We ran DFT-r2SCAN on substitutional Os on the W site at the maximum of the generalized stacking fault energy (GSFE) curve for 1/2[1-11] slip on the (110) plane in W (Im-3m) (remark: not checked against measurements) and found that its ΔE_seg (site adjacent to the fault plane, nearest position, negative = segregation favored) is -0.667 eV and its Δγ per 1% of sites (dilute random solution estimate) is -45.0 mJ/m². When the reaction Hf-O + H2 → Hf-H + H-O of one molecule with one Hf-O bond in HfO2 (amorphous) (attack on Hf bonded to 6 O, cleaving one 1.91 Å bond to O that bridges 2 Hf at 140°, site chosen for low product energy) is calculated with r2SCAN on r2SCAN+rVV10 geometries (remark: the same calculation in r2SCAN+rVV10 missed its lab check on reaction energies; a learned potential made the glass; the search is unsure in glasses with a metal; the attacked bond doesn't fully break), the Δ_rE relative to the infinitely separated molecule and glass, negative if exoergic is 0.29 eV. When the reaction O-AlMe2* + H2O → O-AlMe(OH)* + CH4 (co-reactant's ligand exchange; following O-H* + AlMe3 → O-AlMe2* + CH4; the grafted Al is bonded to one O and one OH of the surface) on amorphous InGaZnO4 with an areal OH density of 6.9 groups/nm² (1.16 nm² slab cell) is calculated with RPBE//r2SCAN+rVV10 (remark: r2SCAN+rVV10 missed its lab check on barriers; one patch of a glass that a learned potential made; other bonds change too; the barrier may be largely the molecule's release from another site), the activation energy with respect to the adsorbed reactant is 1.12 eV, the ΔE‡ measured from the infinitely separated reactants is 0.85 eV and the activation energy of the reverse reaction starting from the adsorbed products is 1.05 eV. When the gas-phase reaction PH2(NEt2) → PH + HNEt2 is calculated with transition-state theory on ωB97M-V//PBE0-D3(BJ) (remark: not checked against measurements; the products need a change of spin), the lg(k∞/s⁻¹) at T = 200 °C is -10.6, the lg(k∞/s⁻¹) at T = 300 °C is -6.4 and the lg(k∞/s⁻¹) at T = 400 °C is -3.5. We ran r2SCAN ΔSCF on r2SCAN+rVV10 geometries on an O atom (bonded to C, and to Ta of the surface; accepting an H bond from O) of intact adsorbed hexafluoroacetylacetone (enol) on bare cubic TaN(100), distorted (coverage 0.65 per nm²) (remark: not checked against measurements; the thin slab distorts; the surface is metastable, as it has a lower form; the slab is probably too thin, so it may be 0.4 eV off) and found that its core-level O 1s binding-energy shift (relative to O bonded to C in gaseous Hhfac, after adding the adsorbate-free surface's work function) is -3.62 eV, its initial-state part of the O 1s shift (relative to O bonded to C in gaseous Hhfac, after adding the adsorbate-free surface's work function) is -1.26 eV and its final-state (screening) part of the O 1s shift (relative to O bonded to C in gaseous Hhfac, after adding the adsorbate-free surface's work function) is -2.36 eV. We ran LAK on r2SCAN geometries on the 12 Ga atoms in non-crystalline In–Ga–Zn oxide with [In]:[Ga]:[Zn] = 3:1:2 (pristine structure from quench run 6) (remark: such values missed their lab check; a learned potential made the glass) and found that its mean absolute ⁷¹Ga NQCC (C_Q) over all Ga nuclei is 14.0 MHz, its mean absolute ⁷¹Ga C_Q of the 8 GaO4 sites is 17.1 MHz and its mean absolute ⁷¹Ga C_Q of the 4 GaO5 sites is 7.90 MHz. We ran ωB97M-V/SMD//B3LYP-D4 on aqueous Ti-O scission with the HF/H3O⁺ pair as the etchant (TiF3-OTi(OH)3 cluster for TiO2) (extra explicit H2O: 3, etchant: 1 mol/L, preassociated, pathway: metal binds incoming ligand first) (remark: this method missed its lab check; the metal has fewer neighbors than in many solids, so may react far more easily than its film; the metal may hold too few waters; ωB97M-V's barriers on metals are below measured ones; forms with a further bridge, which can be much lower, were left out) and found that its ΔG‡ at 25 °C (maximum rise in G from the reactants or any prior minimum) is 41.8 kJ mol⁻¹ and its log₁₀(k_TST/s⁻¹) per bond (25 °C, [preassociated etchant] = 1 M) is 5.5. When F atom loss from gaseous AlFBr2 to form AlBr2 is calculated with PBE0-D3(BJ)//ωB97X-D3(BJ) (remark: not checked against measurements), the BDE at 0 K is 6.25 eV. We ran B3LYP-D4/C-PCM on the second intermediate in the aqueous cleavage of the Si-N bond of Si(OH)3-N(SiH3)2 (a cluster model of silicon nitride) by HO2⁻ (keeping its O-O bond) (3 further explicit waters, etchant at 1 mol/L, associative path; at this point: adduct) and found that its r(Si–N_leaving) is 2.025 Å. We ran ωB97M-V//ωB97X-D3(BJ) on gaseous SiH2Et2 (name: diethylsilane) and found that its E(cation//cation) − E(cation//neutral) is -0.85 eV. We ran DFT-r2SCAN on CoSi2 (Fm-3m) (fluorite-type structure, in uniaxial strain normal to (100), lateral lattice held) (remark: run without spin, though a magnetic state lies lower at the highest stress) and found that its elastic strain energy per atom under a tensile strain of 18% is 227.3 meV atom⁻¹, its elastic strain energy per atom under a tensile strain of 21% is 292.7 meV atom⁻¹ and its elastic strain energy per atom under a tensile strain of 24% is 362.1 meV atom⁻¹. When gaseous GeN (name: germanium mononitride) is calculated with r2SCAN-D4//ωB97X-D3(BJ) (remark: not checked against measurements; an electronic state is unsure), the IE_v is 9.69 eV. We ran harmonic transition-state theory on RPBE//rev-vdW-DF2 on the reaction Rh(acac)(cod)* → Rh(cod)* + acac* on Rh(111) precovered with 0.6 acac per nm² (1.57 nm² cell, acac: acetylacetonate, cod: 1,5-cyclooctadiene) (remark: DFT didn't follow the whole path; may be too fast, as any rise to the separated fragments isn't counted) and found that its log₁₀ of the reaction probability per gas-surface collision at 300 °C, without blocking by the layer is -13.9. When the reaction [C4H7O]* + HfCl4 → Cl* + [C4H7O]HfCl3* at a full inhibitor layer of butanal (bound by butanal → C4H7O* + ½ H2; 5.6 per nm²), less one molecule per cell, on pristine TiN(100) (lateral cell area: 1.78 nm²) is calculated with rev-vdW-DF2//r2SCAN+rVV10 (remark: not checked against measurements; in the adsorbed product the ligand only bridges to the surface), the reaction energy before product desorption, relative to the separated reactants is -1.59 eV. When interstitial O in a stack of monoclinic HfO2(010) between Mo(110) electrodes (3.4 Å inside the electrode from interface 1, 9.4×10¹³ per cm²) is calculated with DFT-r2SCAN (remark: one site in one model), the length of the shortest bond formed by the O atom, with Mo is 1.96 Å and the net atomic charge of O from Bader analysis is -1.27 e. We ran scalar-relativistic r2SCAN on an isolated system of one neutral rubidium atom and one neutral thallium atom (lowest-energy state found, zero impact parameter, as a function of c.m. collision energy) (remark: not checked against measurements) and found that its apsis of the collision at 300 eV is 0.976 Å, its apsis of the collision at 1000 eV is 0.724 Å and its apsis of the collision at 3000 eV is 0.525 Å. We ran rev-vdW-DF2//r2SCAN+rVV10 on RuO4 adsorbed on fluorinated α-Al2O3(0001), with 15.3 bridging F per nm² (coverage 0.73 per nm², intact) (remark: not checked against measurements) and found that its adsorbate binding energy E_b (more negative = stronger binding) is -0.23 eV. When an O atom (bonded to C and Si, and to Al of the surface) of intact adsorbed SiMe3(OMe) on bare NiAl(110) (coverage 1.08 per nm²) is calculated with r2SCAN on r2SCAN+rVV10 geometries, the Q_Bader of O (ground state) is -1.46 e. When HCl adsorption on diamond(100)-(2 × 1) with both dimer atoms each bearing one H (adsorbed without dissociation, 0.99/nm²) is calculated with RPA@PBEsol//r2SCAN+rVV10 (remark: not checked against measurements), the adsorbate binding energy E_b (more negative = stronger binding) is -0.10 eV. We ran r2SCAN+rVV10//rev-vdW-DF2 on the reaction Ni(CH2CHCH2)(Cp)* + H* → Ni(Cp)* + CH3CHCH2* on Ni/Si-terminated NiSi(111) (remark: the same calculation in rev-vdW-DF2 missed its lab check; the barrier may be far too high, as the path may not begin at the reactant's lowest pose; only an estimate, as no saddle converged) and found that its activation energy relative to the separately adsorbed reactants is 1.43 eV. We ran ωB97M(2)//PBE0-D3(BJ) on the gas-phase reaction Ru(CO)4(NCMe) → Ru(CO)4 + MeCN (NCMe: acetonitrile) (remark: this method missed its lab check) and found that its BDE at 298 K is 89.4 kJ mol⁻¹. We ran r2SCAN on r2SCAN+rVV10 geometries on the reaction Si-CH3 + NH3 → Si-NH2 + CH4 of one molecule with one Si-CH3 bond in Si27C18O45H54 model of porous organosilicate glass (SiCOH) with two methyls for every three silicon atoms (1.84 Å bond selected for a low-energy activated complex, first shell of 3 O and 1 C for the attacked Si, 3 H and 1 Si for the leaving C, Si–C–neighbor angles 109°, 112°, 112°) (remark: not checked against measurements; the glass is a bond-switching model) and found that its encounter complex energy relative to the infinitely separated molecule and glass is -0.17 eV. When SiH(NMe2)3 adsorbed on Si(100)-(2×1), with one NH2 and one H on each dimer, and every NH2 on the same side of the row (coverage 0.85 per nm², intact) is calculated with r2SCAN+rVV10 (remark: not checked against measurements), the adsorbate binding energy E_b (more negative = stronger binding) is -0.65 eV. We ran DD-RSH-CAM on an interstitial Al atom in Pb2ZrTiO6 (R3m) (remark: a lower state may be missing; this method missed its lab check on levels) and found that its PL band width W(300 K) for hole capture by the +2 state is 0.77 eV. When the gas-phase dissociation RhMe → Rh + CH3 is calculated with r2SCAN-D4//ωB97X-D3(BJ) (remark: not checked against measurements; a ground state's spin is unsure; an atom's spin-orbit lowering may be too small), the BDE at 0 K is 2.32 eV. We ran ωB97M-V/SMD//B3LYP-D4 with no outer waters on the [FeF6]³⁻ trianion in the aqueous phase (geometry: octahedral, multiplicity: 6) and found that its intrinsic atomic orbital (IAO) charge of the Fe atom is 2.00 e, its mean IAO ligand charge ⟨q(F)⟩ is -0.83 e and its atomic spin population of iron is 4.39. We ran transition-state theory on rev-vdW-DF2//r2SCAN+rVV10 on the ligand transfer F* + SOCl2 → Cl* + SOFCl, which hands Cl to a top Hf atom (originally bonded to 6 F) on HfF4(100) (lateral cell area of 1.52 nm²) (remark: r2SCAN+rVV10 missed its lab check on barriers; a higher saddle may lie on the way; a lower path may exist; the products lie above the transition state) and found that its log10 of the rate per vacant site in s⁻¹ for barrier crossing from the gas phase, 1 Torr and 150 °C is -2.9, its log10 of the rate per vacant site in s⁻¹ for barrier crossing from the gas phase, 1 Torr and 250 °C is -2.2, its log10 of the rate per vacant site in s⁻¹ for barrier crossing from the gas phase, 1 Torr and 350 °C is -1.8, its base-10 logarithm of the forward rate constant in s⁻¹ at 150 °C, with the adsorbed state as the initial state is 0.6, its base-10 logarithm of the forward rate constant in s⁻¹ at 250 °C, with the adsorbed state as the initial state is 3.0 and its base-10 logarithm of the forward rate constant in s⁻¹ at 350 °C, with the adsorbed state as the initial state is 4.6. We ran optB88-vdW//rev-vdW-DF2 on the dissociation of adsorbed MoOCl4 into adsorbed MoCl4 and O on O-precovered Mo(321) (10.8 O atoms per nm²) (simulation cell of 1.11 nm² in the surface plane) (remark: the same calculation in rev-vdW-DF2 missed its lab check on clean surfaces' barriers; the layer rearranges into a higher form than its reference, and a lower one may exist; it may split as it lands; the barrier may be far too high, as the top wasn't joined to the reactant; no saddle, as the path falls straight to the products) and found that its peak energy of the proposed reaction pathway with respect to the adsorbed reactant is 0.63 eV. When TiI4 adsorbed on α-quartz SiO2(0001) with 9.7 geminal silanols per nm² (coverage 0.70 per nm², intact) is calculated with r2SCAN+rVV10 (remark: this method missed its lab check), the adsorbate binding energy E_b (more negative = stronger binding) is -0.65 eV. We ran DFT-HSE06 on a Re atom occupying a W lattice site in 2H-WSe2 (P6_3/mmc) and found that its d_NN(Re–Se) at q = 0 is 2.47 Å, its off-center displacement of Re (charge state 0) is 0.17 Å, its d_NN(Re–Se) at q = -1 is 2.44 Å and its off-center displacement of Re (charge state -1) is 0.33 Å. When gaseous Sb(NMe2) (name: (dimethylamido)antimony) is calculated with ωB97M-V//ωB97X-D3(BJ) (remark: not checked against measurements), the E(neutral) − E(anion) at the anion's equilibrium geometry is 1.09 eV. We ran r2SCAN+rVV10 on the reaction Si-C + H2 → Si-H + H-C of one molecule with one Si-C bond in a-SiCN:H (39 at.% H, Si36N22C28H54) (one typical bond, r(Si–C) = 1.92 Å, CN(attacked Si) = 2 N + 2 C, CN(leaving C) = 4 Si, θ at C = 98°, 106°, 108° relative to the bond) (remark: this method missed its lab check on reaction energies; the glass is a bond-switching model) and found that its Gibbs free energy of reaction at 25 °C with each gas at 1 bar is 1.81 eV, its Gibbs free energy of reaction at 400 °C with each gas at 1 bar is 2.32 eV and its Gibbs free energy of reaction at 900 °C with each gas at 1 bar is 3.02 eV.